Calculated properties

We ran r2SCAN meta-GGA on the (100) surface of Fe6AlSn (P4/mmm) and found that its surface energy is 1.95 J/m2.

We ran r2SCANh on ordered Cd<sub>0.5</sub>Zn<sub>0.5</sub>SiP<sub>2</sub> (I-4) and found that its calculated least direct gap is 2.18 eV, its density is 3.71 g/cm³ and its energy above competing phases is 13 meV/atom.

We ran r2SCAN meta-GGA on Ti<sub>2</sub>VMo<sub>2</sub> (R-3m) and found that its volume is 15.4 Å³/atom.

We ran the study of adsorption in HSE06 (starting from r2SCAN's structures) on the (100) La<sub>2</sub>Zn<sub>2</sub>O<sub>5</sub> surface (Pnma) and found that its adsorption energy of CO by HSE06 is -0.97 eV.

When PbTe<sub>2</sub> (I4/mcm) is calculated with r2SCAN+rVV10, the elongation of the equilibrium shape is 1, the flatness of the equilibrium shape is 1.18, the share of the equilibrium shape on its main form of face is 57 %, the mean surface energy of the equilibrium shape is 0.36 J/m², the formation energy of a 5 nm particle is -0.183 eV per atom and the sphericity of the equilibrium shape is 0.94.

When the (105) PrNb<sub>2</sub>Ir<sub>2</sub> surface (I4/mmm) is calculated with r2SCAN meta-GGA, the surface energy is 1.87 J/m2.

We ran r2SCAN meta-GGA on CaCdW<sub>2</sub>O<sub>8</sub> (I-4) and found that its density is 7.05 g/cm³, its energy above competing phases is 15 meV/atom and its cohesive energy is 5.95 eV/atom.

When YVO<sub>4</sub> (Cmcm) is calculated with r2SCAN meta-GGA, the shear modulus is 36 GPa and the Young's modulus is 93 GPa. Measurements on YVO4 (I41/amd) find a Young's modulus of 133 GPa.

When the (111) ordered BeGeAs<sub>1.5</sub>P<sub>0.5</sub> surface (C2) is calculated with r2SCAN meta-GGA (remark: may be polar), the surface energy is 1.12 J/m2.

We ran r2SCAN+rVV10 on ZnInAlSe<sub>4</sub> (I-4) and found that its density is 4.87 g/cm³, its energy above competing phases is -1 meV/atom and its cohesive energy is 3.55 eV/atom.

When NiGa<sub>2</sub>Se<sub>4</sub> (P-3m1) is calculated with HSE06 hybrid DFT, the calculated band gap is 1.51 eV.

When YPd<sub>5</sub>Sn (P4/mmm) is calculated with r2SCAN+rVV10, the density is 9.90 g/cm³, the energy above competing phases is 30 meV/atom, the cohesive energy is 5.00 eV/atom and the states at Fermi level is 0.18 per eV per atom.

When YFe (R-3m) is calculated with r2SCAN+rVV10, the volume is 23.0 Å³/atom.

We ran a fit to the RPA's screening (on r2SCAN's bands) on InAl<sub>2</sub>P<sub>3</sub> (Cc) and found that its inverse range of the screening is 1.21 Å⁻¹.

When the (20-21) RbNi<sub>2</sub>In<sub>9</sub> surface (P6/mmm) is calculated with r2SCAN meta-GGA (remark: on (20−21), next to Ni), the barrier to splitting adsorbed H2 in r2SCAN is 0.19 eV, the energy of H2's fragments side by side in r2SCAN is -0.18 eV and the transition-state energy for splitting H2 in r2SCAN is -0.04 eV.

When Mo3Co3C (Fd-3m) is calculated with r2SCAN meta-GGA, the largest atomic moment is 1.91 μB, the magnetisation is 0.80 T, the size of the spin polarisation at Fermi level is 13 % and the lead of parallel spins over the best other order is 68 meV per magnetic atom.

We ran r2SCAN meta-GGA on the (001) surface of Ni2O(PO4) (Pnma) and found that its work function is 6.66 eV.

When Ca4ZrN4 (P-1) is calculated with QSGW, the least direct gap by QSGW is 3.25 eV.

We ran r2SCAN meta-GGA on TiSn<sub>4</sub>O<sub>10</sub> (P-1) and found that its hole self-trapping energy is 0.27 eV and its depth of the self-trapped hole's level is 1.36 eV.

When the (021) K<sub>3</sub>(SH)S surface (P2<sub>1</sub>/c) is calculated with r2SCAN+rVV10 (remark: perhaps lowered by a distortion), the surface energy is 0.34 J/m2.

When the (010) InV<sub>2</sub>O<sub>5</sub> surface (Cmcm) is calculated with r2SCAN meta-GGA, the surface energy is 1.13 J/m2.

When the (110) Ir6MoTi surface (Fm-3m) is calculated with r2SCAN meta-GGA, the work function is 4.60 eV.

When KAgSn<sub>3</sub> (I4mm) is calculated with r2SCAN meta-GGA, the formation energy is -0.16 eV/atom.

When Hg<sub>7</sub>Cd<sub>8</sub>MoSe<sub>8</sub>S<sub>8</sub> (P1) is calculated with r2SCAN+rVV10, the density is 6.35 g/cm³, the energy above competing phases is 142 meV/atom, the cohesive energy is 2.56 eV/atom and the states at Fermi level is 0.08 per eV per atom.

When the (001) surface of CsNaTe (P4/nmm) is calculated with r2SCAN+rVV10, the ionization potential is 3.06 eV.

We ran DD-RSH-CAM on Zn<sub>2</sub>SiS<sub>4</sub> (I-42m) and found that its calculated band gap by DD-RSH-CAM is 4.85 eV.

When a dilute Pt impurity in FeCo<sub>3</sub> (Pm-3m) is calculated with r2SCAN meta-GGA, the heat of solution of Pt is -0.41 eV, the heat of solution of Pt at saturation is 0.05 eV and the change of volume by one atom of Pt is 5.2 Å³.

When Y(SH)<sub>2</sub>Cl (P2<sub>1</sub>/m) is calculated with DD-RSH-CAM with spin-orbit coupling, the calculated band gap is 4.22 eV.

We ran r2SCAN meta-GGA on the (100) CuV<sub>2</sub>O<sub>6</sub> surface (P-1) and found that its surface energy is 0.54 J/m2.

We ran HSE06 hybrid DFT on SmAlGe<sub>2</sub>O<sub>7</sub> (P2<sub>1</sub>/c) (remark: 4f moments left out) and found that its magnetic moment is 0.00 μB/atom.

We ran DD-RSH-CAM with spin-orbit coupling on zinc-blende CdS (F-43m) and found that its calculated band gap is 2.68 eV. When it is measured, the band gap is 2.42 eV (sphalerite, 298 K).

When Y<sub>6</sub>Mg<sub>5</sub>Sn (Cmmm) is calculated with r2SCAN meta-GGA, the formation energy is -0.25 eV/atom.